r2SCAN meta-GGA predicts that B2 CoGa (under biaxial strain of +3% in the (111) plane, other dimensions fixed) has a mean distance to the nearest neighbour of 2.463 Å, a shortest distance from Ga to its first shell of neighbours of 2.463 Å and a longest distance from Ga to its first shell of neighbours of 2.529 Å.
DFT-LDA predicts that SnGeSi4 (P3m1) (uniaxial [0001] strain of +1.6%, laterally clamped) has a density of states within about 0.4 eV of the Fermi level of 0.091 states/eV per atom, an energy relative to the unstrained cell of 2.939 meV/atom and a uniaxial stress, positive in tension of 2.644 GPa.
DFT (PBEsol) gives In3GaP4 (P3m1) a formation energy of -0.23 eV/atom.
SCAN+rVV10 gives Zn3CoN (P4/mmm) (uniaxially strained by -1% along [001]) a density of states within about 0.2 eV of the Fermi level of 0.250 states/eV per atom, a spin polarisation near the Fermi level of -10.75 %, a largest spin moment on one atom of 0.822 μB, an energy relative to the unstrained cell of 1.174 meV/atom and a uniaxial stress, positive in tension of -2.812 GPa.
MACE-MPA-0 (machine-learned potential) predicts that Mg2Sc2Ni (I4/mmm) ((001) in-plane biaxial strain of -2%) has a volume of 20.1 Å³/atom.
r2SCAN meta-GGA predicts that CdMnTe2 (Pmm2) (on the lattice of CdZnTe2) has a magnetic moment of 1.25 μB/atom.
MACE-MPA-0 (machine-learned potential) predicts that La5YAu4Li2 (I4mm) has a volume of 27.1 Å³/atom.
AM05 gives ordered YSb0.2P0.8 (Immm) a density of states within about 0.2 eV of the Fermi level of 0.135 states/eV per atom.
PET-OMat-S (machine-learned potential) predicts that Pd2SiGe2 (Cm) has a bulk modulus of 96 GPa.
DFT-LDA gives Ti2SiC (P4/mmm) (uniaxially strained by +0.5% along [100]) a lowest optical phonon at the zone centre (negative if imaginary) of 67.05 cm⁻¹.
HSE06 hybrid DFT predicts that Pt3Pd (Cmmm) has a density of states within about 0.2 eV of the Fermi level of 1.260 states/eV per atom and a mean Fermi velocity of 3.999 10⁵ m/s.
optB86b-vdW gives FeCu2Zn4 (I4/mmm) (remark: doubtful: it includes the strain energy of another functional's geometry) a formation energy of 0.09 eV/atom.
HSE06 hybrid DFT gives MnCoTe (F-43m) a magnetic moment of 1.33 μB/atom.
OFR2 predicts that Na3YO3 (Pm-3m) has a volume of 14.2 Å³/atom.
MS2 predicts that Sn2Se3Te (P-6m2) (remark: doubtful: it includes the strain energy of another functional's geometry) has a formation energy of -0.11 eV/atom.
HSE06 hybrid DFT gives La3Hg2 (I4/mmm) a calculated band gap of 0.00 eV.
r2SCAN meta-GGA gives CaAl2Se4 (I-42m) a volume of 28.6 Å³/atom.
TASK gives Cd4ZnSe5 (I-4m2) a calculated band gap of 2.05 eV.
HSE06 hybrid DFT predicts that AuCu2VSe4 (P-42m) (lattice fixed to that of AgCu2VSe4) has a calculated band gap of 1.52 eV.
PBE0 predicts that Cs4IF3 (Pm-3m) (remark: doubtful: it includes the strain energy of another functional's geometry) has an energy of mixing from CsF and CsI in the Fm-3m structure of 235.8 meV/atom.
PET-OMAD-S (machine-learned potential) predicts that rhombohedral antimony (R-3m) ((10-10) in-plane biaxial strain of -1.5%) has a lowest optical phonon at the zone centre (negative if imaginary) of 78.17 cm⁻¹.
DFT-LDA predicts that Sc3Ni2Zn (P4/mmm) has a volume of 15.6 Å³/atom.
MS0 predicts that NbWRu6Si4 (I4/mmm) has a volume of 13.2 Å³/atom.
MACE-MPA-0 (machine-learned potential) gives chalcopyrite copper gallium telluride (uniaxially strained by +0.75% along [001]) a lowest optical phonon at the zone centre (negative if imaginary) of 60.72 cm⁻¹.